Calculated properties

We ran PBE0-D3(BJ)//ωB97X-D3(BJ) on gaseous HfPhCl3 (name: trichloro(phenyl)hafnium) (remark: not checked against measurements) and found that its vertical ionization energy is 9.35 eV, its adiabatic ionization energy is 8.86 eV, its vertical electron affinity is 0.80 eV, its adiabatic electron affinity is 0.94 eV and its anion vertical detachment energy is 1.82 eV.
When gaseous ZrCl3I (name: trichloroiodozirconium) is calculated with PBE0-D3(BJ)//ωB97X-D3(BJ), the vertical ionization energy is 10.10 eV.